(100) tetragonal Co3Pt surface [I4/mmm], 9.0 Å slab by HSEsol (remark: doubtful: it includes the strain energy of another functional's geometry) → E_surf 1.83 J m-2
(10-10) hexagonal MoNi5 surface [P-62m], 15.1 Å slab by EAM (force field) → E_surf 1.83 J m-2
(010) monoclinic ScAu5 surface [C2/m], 6.1 Å slab by PET-MAD-S 1.6 (machine-learned potential) → E_surf 1.28 J m-2
(110) monoclinic Sr3Cu2In4 surface [C2/m], 8.6 Å slab by r²SCAN (remark: doubtful: the cells may differ in a second way, such as a distortion that only some of them made, so their differences needn't come from the stated change) → E_surf 0.69 J m-2
(110) tetragonal La2AuGe surface [P4/mmm], 10.3 Å slab by BLYP (remark: doubtful: it includes the strain energy of another functional's geometry) → E_surf 0.54 J m-2
(110) monoclinic V10Co surface [C2/m], 7.7 Å slab by r2SCAN+rVV10 → E_surf 3.31 J m-2
(001) tetragonal RuAl2 surface [I4/mmm], 4.2 Å slab by WC (remark: doubtful: it includes the strain energy of another functional's geometry) → E_surf 1.80 J m-2
(100) tetragonal SrPd2InSn surface [P4/nmm], 9.3 Å slab by SevenNet-l3i5 (machine-learned potential) → E_surf 0.57 J m-2